First-principles data

## CuCoPdO4 (Imma)
r2SCAN+U results
average Bader volume of Cu: 12.3 Å^3
average Bader volume of Co: 7.3 Å^3
average Bader volume of Pd: 11.2 Å^3
average Bader volume of O: 10.3 Å^3

## Co3Se2S2 (C2/m)
r²SCAN results
average Bader volume of Co: 9.9 Å^3
average Bader volume of Se: 21.4 Å^3
average Bader volume of S: 19.4 Å^3

## Yb2CuGe6 (Amm2)
r²SCAN results
average Bader volume of Yb: 15.9 Å^3
average Bader volume of Cu: 14.4 Å^3
average Bader volume of Ge: 21.4 Å^3

## SrLaSe2 (R-3m)
r2SCAN+rVV10 results
average Bader volume of Sr: 19.2 Å^3
average Bader volume of La: 23.8 Å^3
average Bader volume of Se: 36.5 Å^3

## Fe2IrZn (P4/mmm)
r²SCAN results
average Bader volume of Fe: 11.0 Å^3
average Bader volume of Ir: 19.0 Å^3
average Bader volume of Zn: 11.0 Å^3

## Ca2NiPdZn (Imm2)
r²SCAN results
average Bader volume of Ca: 14.5 Å^3
average Bader volume of Ni: 22.2 Å^3
average Bader volume of Pd: 27.8 Å^3
average Bader volume of Zn: 21.3 Å^3

## Zr2Ta4Ga3C3 (C2/c)
r²SCAN results
average Bader volume of Zr: 13.8 Å^3
average Bader volume of Ta: 14.0 Å^3
average Bader volume of Ga: 19.9 Å^3
average Bader volume of C: 11.9 Å^3

## HfRuAl3 (Pm-3m)
r²SCAN results
average Bader volume of Hf: 15.5 Å^3
average Bader volume of Ru: 32.2 Å^3
average Bader volume of Al: 10.9 Å^3

## Na2Mn3Br8 (R-3m)
r2SCAN+U+rVV10 results
average Bader volume of Na: 10.1 Å^3
average Bader volume of Mn: 12.2 Å^3
average Bader volume of Br: 37.1 Å^3

## Sr2RuCuN (P4/mmm)
r²SCAN results
average Bader volume of Sr: 19.1 Å^3
average Bader volume of Ru: 26.9 Å^3
average Bader volume of Cu: 30.1 Å^3
average Bader volume of N: 13.1 Å^3

## Mo2CoPt8 (C2/m)
r²SCAN results
average Bader volume of Mo: 12.3 Å^3
average Bader volume of Co: 10.2 Å^3
average Bader volume of Pt: 16.3 Å^3

## Ni6Rh2Pt (C2/m)
r²SCAN results
average Bader volume of Ni: 10.5 Å^3
average Bader volume of Rh: 14.3 Å^3
average Bader volume of Pt: 16.3 Å^3